First-principles data

## BaBi6O4(PO4)4 (space group P-1, triclinic)
r²SCAN results
45 component of the elastic stiffness tensor in Voigt notation: 5.8 GPa
46 component of the elastic stiffness tensor in Voigt notation: 2.6 GPa
56 component of the elastic stiffness tensor in Voigt notation: 5.9 GPa

## Y3RhPt2Zn2In (space group Amm2, orthorhombic)
r²SCAN results
11 component of the elastic stiffness tensor in Voigt notation: 128 GPa
12 component of the elastic stiffness tensor in Voigt notation: 97.3 GPa
13 component of the elastic stiffness tensor in Voigt notation: 95.3 GPa
22 component of the elastic stiffness tensor in Voigt notation: 147 GPa
23 component of the elastic stiffness tensor in Voigt notation: 82.1 GPa
33 component of the elastic stiffness tensor in Voigt notation: 151 GPa

## TaMnRhGa intermetallic (space group F-43m, cubic)
r²SCAN results
11 component of the elastic stiffness tensor in Voigt notation: 379 GPa
12 component of the elastic stiffness tensor in Voigt notation: 167 GPa
44 component of the elastic stiffness tensor in Voigt notation: 133 GPa

## zirconium cobalt germanide (Zr4Co3Ge) (space group Pm, monoclinic)
r²SCAN results
46 component of the elastic stiffness tensor in Voigt notation: -9.2 GPa

## Ta3NbMn2 intermetallic (space group P4/mmm, tetragonal)
r²SCAN results
11 component of the elastic stiffness tensor in Voigt notation: 381 GPa
12 component of the elastic stiffness tensor in Voigt notation: 161 GPa
13 component of the elastic stiffness tensor in Voigt notation: 161 GPa
33 component of the elastic stiffness tensor in Voigt notation: 309 GPa
44 component of the elastic stiffness tensor in Voigt notation: 91.0 GPa
66 component of the elastic stiffness tensor in Voigt notation: 73.9 GPa

## C4H12N14O2 (space group P21/c)
r2SCAN+rVV10 results
44 component of the elastic stiffness tensor in Voigt notation: 14.9 GPa
55 component of the elastic stiffness tensor in Voigt notation: 3.9 GPa
66 component of the elastic stiffness tensor in Voigt notation: 3.4 GPa
15 component of the elastic stiffness tensor in Voigt notation: -0.4 GPa
25 component of the elastic stiffness tensor in Voigt notation: 2.2 GPa
35 component of the elastic stiffness tensor in Voigt notation: 3.0 GPa

## platinum titanium sulfide (PtTiS4) (space group C2/m, monoclinic)
r2SCAN+rVV10 results
44 component of the elastic stiffness tensor in Voigt notation: 32.3 GPa
55 component of the elastic stiffness tensor in Voigt notation: 17.2 GPa
66 component of the elastic stiffness tensor in Voigt notation: 25.9 GPa
15 component of the elastic stiffness tensor in Voigt notation: -4.2 GPa
25 component of the elastic stiffness tensor in Voigt notation: -8.3 GPa
35 component of the elastic stiffness tensor in Voigt notation: -25.2 GPa

## Y2Rh2Al intermetallic (space group C2/c, monoclinic)
r²SCAN results
44 component of the elastic stiffness tensor in Voigt notation: 33.5 GPa
55 component of the elastic stiffness tensor in Voigt notation: 32.3 GPa
66 component of the elastic stiffness tensor in Voigt notation: 46.0 GPa
15 component of the elastic stiffness tensor in Voigt notation: -19.0 GPa
25 component of the elastic stiffness tensor in Voigt notation: 11.9 GPa
35 component of the elastic stiffness tensor in Voigt notation: 2.2 GPa